Computed values

Within LDA, wurtzite MgSe (10$\bar{1}$0) in P6$_{3}$mc (11.0-Å-thick slab) (remark: doubtful: it includes the strain energy of another functional's geometry) is found to have an E$_{surf}$ of 0.57 J/m2.
AuLi$_{2}$NiO$_{4}$ (1 0 0) in I$\bar{4}$m2 (8.6-Å-thick slab) was studied in r2SCAN (remark: doubtful: it includes the strain energy of another functional's geometry), where its E$_{surf}$ equals 0.33 J/m2.
AlGaS$_{3}$ (1 0 0) in C2/m (7.6-Å-thick slab) was studied in PBEsol, where its E$_{surf}$ equals 0.13 J/m2.
O$_{4}$TaV (1 0 0) in Cmmm (9.8-Å-thick slab) was studied in PBEsol, where its E$_{surf}$ equals 1.16 J/m2.
AuNa$_{2}$ (1 0 1) in I4/mcm (8.7-Å-thick slab) was studied in vdW-DF-cx (remark: doubtful: it includes the strain energy of another functional's geometry), where its E$_{surf}$ equals 0.54 J/m2.
bcc Fe (0 0 1) (8.5-Å-thick slab) was studied in r2SCAN (remark: doubtful: it includes the strain energy of another functional's geometry), where its E$_{surf}$ equals 2.31 J/m2. Measurements on Fe (δ, Im-3m) find a mean surface energy of 2.08 J/m² (polycrystal).
Pb$_{4}$SeSnTe$_{4}$ (11$\bar{2}$0) in R3m (6.9-Å-thick slab) was studied in PET-OMAD-S (machine-learned potential), where its E$_{surf}$ equals 0.49 J/m2.
Within PET-OMAD-S (machine-learned potential), the (110) surface of LaIr2As2 in P4/nmm (8.7 Å film) is found to have an E$_{surf}$ of 0.92 J/m2.
theta-Al$_{2}$O$_{3}$ (0 0 1) (11.0-Å-thick slab) was studied in PBE, where its E$_{surf}$ equals 1.40 J/m2. Experimentally, Al2O3 (phase not stated) has a mean surface energy of 0.905 J/m² (face).
Within MACE-MPA-0 (machine-learned potential), β-Co (0 0 1) (10.4-Å-thick slab) is found to have an E$_{surf}$ of 2.61 J/m2. In the lab, Co (Fm-3m) shows a mean surface energy of 2.282 J/m² (high temperature, near melting point).
The (001) surface of C49 HfSi2 in Cmcm (7.3 Å film) was studied in PET-MAD-S 1.6 (machine-learned potential), where its E$_{surf}$ equals 1.76 J/m2.
B$_{4}$Co$_{2}$Mo (0 0 1) in Immm (6.2-Å-thick slab) was studied in PET-OMat-S (machine-learned potential), where its E$_{surf}$ equals 2.30 J/m2.